formula, case, theory, remark, result
"gallium zinc oxide (amorphous, 2 Ga per 1 Zn)", "Ga atom (bonded to 4 O; 3.29 Å from the defect) at an O vacancy holding two H (charge +2; as one H on metal and a hydroxyl; the missing O was bonded to 2 Ga and 1 Zn; nearest metals Ga at 1.7 Å, Zn at 2.0 Å, Ga at 2.5 Å, Zn at 2.9 Å and Ga at 3.1 Å)", LAK on r2SCAN geometries, such values missed their lab check; a learned potential made the glass; includes a lasting rearrangement of the glass, ⁷¹Ga quadrupole coupling C_Q (eQV_zz/h) -16.1 MHz
Ga₂O₃ in the amorphous phase, "Ga atom (bonded to 4 O; 2.44 Å from the defect) at interstitial H (charge -1; as a hydroxyl; nearest metals Ga at 2.4 Å, Ga at 2.5 Å, Ga at 2.6 Å, Ga at 2.6 Å and Ga at 2.9 Å)", LAK on r2SCAN geometries, such values missed their lab check; a learned potential made the glass; metals trap two of the electrons; includes a lasting rearrangement of the glass, ⁷¹Ga quadrupole coupling C_Q (eQV_zz/h) -16.8 MHz
amorphous In-Ga oxide (In:Ga = 1:5), "Ga atom (bonded to 5 O at 1.86 to 2.02 Å) (the 2nd highest in coupling of 3 such), defect-free, quenched sample 7", r2SCAN with semicore states, such values missed their lab check; a learned potential made the glass, ⁷¹Ga quadrupole coupling C_Q (eQV_zz/h) 12.0 MHz
a-InGaZnO (In:Ga:Zn = 1:4:1), "Ga atom (bonded to 4 O; 3.16 Å from the defect) at an O vacancy (charge 0; the missing O was bonded to 2 Ga; nearest metals Ga at 1.7 Å, Ga at 1.7 Å, Zn at 2.7 Å, Ga at 2.9 Å and Zn at 3.1 Å)", DFT (r2SCAN), such values missed their lab check; a learned potential made the glass, ⁷¹Ga quadrupole coupling C_Q (eQV_zz/h) -22.1 MHz; asymmetry parameter of the nuclear quadrupole interaction 0.31
InGaZnO₄ in the amorphous phase, "Ga atom (bonded to 4 O; 3.79 Å from the defect) at an O vacancy with one H 4.0 Å away (charge -1; as H on metal; the missing O was bonded to 1 In, 1 Ga and 1 Zn; the metals nearest to the vacant site are Ga at 1.4 Å, In at 1.7 Å, Zn at 2.2 Å, Zn at 3.3 Å and In at 3.5 Å)", DFT (r2SCAN), "such values missed their lab check; a learned potential made the glass; metals trap two of the electrons, and in HSE06 such forms are almost never as stable as charge +1", ⁷¹Ga quadrupole coupling C_Q (eQV_zz/h) -9.3 MHz; asymmetry parameter of the nuclear quadrupole interaction 0.64
a-InGaZnO (In:Ga:Zn = 2:3:1), "Ga atom (bonded to 4 O at 1.83 to 1.88 Å) (the 4th highest in coupling of 5 such), sample 3, generated by quenching, no defect introduced", LAK on r2SCAN geometries, such values missed their lab check; a learned potential made the glass, ⁷¹Ga quadrupole coupling C_Q (eQV_zz/h) 11.9 MHz
"gallium zinc oxide (amorphous, 5 Ga per 1 Zn)", "Ga atom (bonded to 4 O at 1.79 to 1.88 Å), sample 3, generated by quenching, no defect introduced", r2SCAN with semicore states, such values missed their lab check; a learned potential made the glass, ⁷¹Ga quadrupole coupling C_Q (eQV_zz/h) 16.4 MHz
amorphous In-Ga oxide (In:Ga = 1:2), "Ga atom (bonded to 4 O at 1.84 to 1.90 Å) (the lower in coupling of 2 such), defect-free, quenched sample 4", r2SCAN with semicore states, such values missed their lab check; a learned potential made the glass, ⁷¹Ga quadrupole coupling C_Q (eQV_zz/h) -21.4 MHz
amorphous Ga-Zn oxide (Ga:Zn = 1:1), "Ga atom (bonded to 4 O; 3.91 Å from the defect) at interstitial H (charge -1; as H on metal; nearest metals Zn at 1.6 Å, Zn at 1.8 Å, Ga at 3.1 Å, Ga at 3.1 Å and Zn at 3.3 Å)", LAK on r2SCAN geometries, "such values missed their lab check; a learned potential made the glass; usually not the lowest form at this charge; the sign means little, as η is near 1", ⁷¹Ga quadrupole coupling C_Q (eQV_zz/h) 13.8 MHz
amorphous Ga-Zn oxide (Ga:Zn = 1:2), "Ga atom (bonded to 4 O; 2.49 Å from the defect) at an O vacancy (charge +2; the missing O was bonded to 2 Ga and 2 Zn; nearest metals Zn at 2.1 Å, Ga at 2.2 Å, Ga at 2.5 Å, Zn at 2.6 Å and Zn at 3.1 Å)", LAK on r2SCAN geometries, such values missed their lab check; a learned potential made the glass; includes a lasting rearrangement of the glass, ⁷¹Ga quadrupole coupling C_Q (eQV_zz/h) 35.5 MHz
a-InGaZnO (In:Ga:Zn = 2:1:3), "Ga atom (bonded to 5 O; 3.60 Å from the defect) at an O vacancy (charge 0; the missing O was bonded to 2 In and 1 Zn; nearest metals In at 2.0 Å, Zn at 2.3 Å, In at 2.6 Å, Zn at 2.6 Å and In at 3.0 Å)", LAK on r2SCAN geometries, such values missed their lab check; a learned potential made the glass; it may ionize in a larger cell, ⁷¹Ga quadrupole coupling C_Q (eQV_zz/h) -12.3 MHz